1. hexagonal Sc2Ni2GeSi (P-6m2, #187): r²SCAN shear modulus (VRH average) 74.26 GPa, Young's modulus (Voigt–Reuss–Hill average) 186.6 GPa, elastic constant C11 277.6 GPa, elastic constant C12 111.0 GPa, elastic constant C13 78.98 GPa, elastic constant C33 139.2 GPa
2. beta-silicon nitride, +2% uniaxial strain parallel to [0001]: r²SCAN a-axis length 7.578 Å, c 2.964 Å, density 3.161 g cm⁻³, nearest-neighbor distance averaged over all atoms 1.732 Å, shortest Si–X distance (X in the first shell) 1.729 Å, largest Si–ligand distance in the first coordination shell 1.751 Å; vs observed: unstrained Si3N4 (β, P63/m): a = 7.606, c = 2.909 Å, density = 3.187 g/cm³ (X-ray density)